DFT results

[ωB97M-V//ωB97X-D3(BJ)] gaseous Si(iBu)Cl2, name: dichloro(isobutyl)silicon: EA_adiab = 2.32 eV
[B2GP-PLYP-D3(BJ)//ωB97X-D3(BJ)] gaseous GaMe2(NMe2), name: (dimethylamido)dimethylgallium (remark: not checked against measurements; the ion is at best metastable): EA_adiab = -0.25 eV, negative-ion vertical detachment energy = 0.56 eV
[ωB97M-V//ωB97X-D3(BJ)] gaseous Ru(CO), name: carbonylruthenium (remark: not checked against measurements; unsure, as CCSD(T) disagrees): EA_adiab = 0.92 eV
[r²SCAN-D4//ωB97X-D3(BJ)] gaseous W(C2H4)(CO)5, name: pentacarbonyl(ethylene)tungsten (remark: not checked against measurements; the ion is at best metastable): EA_adiab = 0.70 eV, negative-ion vertical detachment energy = 1.21 eV
[ωB97M-V//ωB97X-D3(BJ)] gaseous SnH3Me, name: trihydrido(methyl)tin (remark: not checked against measurements; the ion is at best metastable): EA_adiab = -0.63 eV, negative-ion vertical detachment energy = 0.85 eV
[ωB97M-V//ωB97X-D3(BJ)] gaseous TeO2F, name: fluorodioxotellurium: EA_adiab = 4.33 eV
[r²SCAN-D4//ωB97X-D3(BJ)] gaseous NCl, name: nitrogen monochloride (remark: not checked against measurements; the ion is at best metastable): EA_adiab = 0.55 eV, negative-ion vertical detachment energy = 0.70 eV
[B2GP-PLYP-D3(BJ)//ωB97X-D3(BJ)] gaseous ZnMe(tBu), name: (tert-butyl)(methyl)zinc (remark: not checked against measurements; more diffuse functions might bind the anion more; the ion is at best metastable): EA_adiab = -0.40 eV, negative-ion vertical detachment energy = 0.18 eV
[B2GP-PLYP-D3(BJ)//ωB97X-D3(BJ)] gaseous 1,3-C4F6, name: hexafluoro-1,3-butadiene (remark: spin-contaminated): EA_adiab = 0.26 eV
[r²SCAN-D4//ωB97X-D3(BJ)] gaseous Ni(CO)3(thf), name: tricarbonyl(tetrahydrofuran)nickel (remark: not checked against measurements): EA_ad (anion is a loosely bound fragment complex) = 1.21 eV, VDE of the anionic complex of weakly interacting fragments = 1.70 eV
[CCSD(T)//ωB97X-D3(BJ)] gaseous SeF3, name: selenium trifluoride: EA_adiab = 3.22 eV
[B2GP-PLYP-D3(BJ)//ωB97X-D3(BJ)] gaseous WOBr, name: bromooxotungsten (remark: not checked against measurements; a ground state's spin is unsure): EA_adiab = 1.87 eV, negative-ion vertical detachment energy = 1.98 eV
[ωB97M-V//ωB97X-D3(BJ)] gaseous NiCl, name: nickel monochloride (remark: not checked against measurements; an electronic state is unsure; a ground state's spin is unsure): EA_adiab = 1.34 eV
[ωB97M-V//ωB97X-D3(BJ)] gaseous CH3CHN(CH2CH3)2 (remark: not checked against measurements; the ion is at best metastable): EA_adiab = -0.27 eV
[PBE0-D3(BJ)//ωB97X-D3(BJ)] gaseous MoI, name: molybdenum monoiodide (remark: not checked against measurements): EA_adiab = 1.40 eV
[CCSD(T)//ωB97X-D3(BJ)] gaseous ZrCl3, name: zirconium trichloride (remark: not checked against measurements; a ground state's spin is unsure): EA_adiab = 1.45 eV, negative-ion vertical detachment energy = 1.54 eV
[ωB97M-V//ωB97X-D3(BJ)] gaseous CF3CF2CF2OCH2 (remark: not checked against measurements): EA_adiab = 1.13 eV
[r²SCAN-D4//ωB97X-D3(BJ)] gaseous Zn(OH)(iPr-amd), name: (N,N'-diisopropylacetamidinato)(hydroxo)zinc (remark: not checked against measurements; the ion is at best metastable; a dipole-bound anion wouldn't show in this basis): EA_adiab = -0.06 eV
[r²SCAN-D4//ωB97X-D3(BJ)] gaseous CF3CF=CHF, name: (Z)-1,2,3,3,3-pentafluoropropene (remark: this method's mean absolute error is over its lab check's limit; the ion is twisted about the double bond; the ion is at best metastable): EA_adiab = 0.11 eV
[PBE0-D3(BJ)//ωB97X-D3(BJ)] gaseous SiFBr3, name: tribromofluorosilane (remark: not checked against measurements): EA_adiab = 1.18 eV, negative-ion vertical detachment energy = 2.91 eV
[ωB97M-V//ωB97X-D3(BJ)] gaseous NCC (remark: not checked against measurements): EA_adiab = 2.83 eV
[CCSD(T)//ωB97X-D3(BJ)] gaseous AuI, name: gold monoiodide (remark: not checked against measurements): EA_adiab = 2.08 eV
[B2GP-PLYP-D3(BJ)//ωB97X-D3(BJ)] gaseous ZnEt(OH), name: ethyl(hydroxo)zinc (remark: not checked against measurements; the ion is at best metastable): EA_adiab = -0.22 eV, negative-ion vertical detachment energy = 0.35 eV
[PBE0-D3(BJ)//ωB97X-D3(BJ)] gaseous SnMe2(NH2)2, name: diamidodimethyltin (remark: not checked against measurements; the ion is at best metastable): EA_adiab = -0.31 eV, negative-ion vertical detachment energy = 0.84 eV
[B2GP-PLYP-D3(BJ)//ωB97X-D3(BJ)] gaseous Ni(CO)3(PMe3), name: tricarbonyl(trimethylphosphine)nickel (remark: not checked against measurements; the double hybrid and the other functionals disagree; spin-contaminated; the ion is at best metastable; a dipole-bound anion wouldn't show in this basis): EA_adiab = -1.35 eV
[r²SCAN-D4//ωB97X-D3(BJ)] gaseous SiCl2(NMe2)2, name: dichlorobis(dimethylamino)silane (remark: not checked against measurements; the ion is at best metastable; a dipole-bound anion wouldn't show in this basis): EA_adiab = -0.03 eV
[ωB97M-V//ωB97X-D3(BJ)] gaseous Mn(CO)4, name: tetracarbonylmanganese (remark: not checked against measurements; the double hybrid and the other functionals disagree; a ground state's spin is unsure): EA_adiab = 1.96 eV
[r²SCAN-D4//ωB97X-D3(BJ)] gaseous SiF4(NMe3), name: tetrafluoro(trimethylamine)silicon (remark: not checked against measurements; the ion is at best metastable; a dipole-bound anion wouldn't show in this basis): EA_ad (anion is a loosely bound fragment complex) = -0.62 eV
[r²SCAN-D4//ωB97X-D3(BJ)] gaseous Ge(OH)(dmap), name: (1-dimethylamino-2-propoxo)(hydroxo)germanium (remark: not checked against measurements; the ion is at best metastable; a dipole-bound anion wouldn't show in this basis): AEA with rearrangement upon electron attachment = -0.19 eV
[ωB97M-V//ωB97X-D3(BJ)] gaseous CH3OCH2C(CH3)OC(O)CH3 (remark: not checked against measurements): EA_ad (anion is a loosely bound fragment complex) = 1.30 eV
[ωB97M-V//ωB97X-D3(BJ)] gaseous Ti(MeCp)I3, name: triiodo(methylcyclopentadienyl)titanium (remark: not checked against measurements; far from the other functionals): EA_adiab = 2.89 eV
[B2GP-PLYP-D3(BJ)//ωB97X-D3(BJ)] gaseous tBu, name: tert-butyl radical (remark: the ion is at best metastable): EA_adiab = -0.14 eV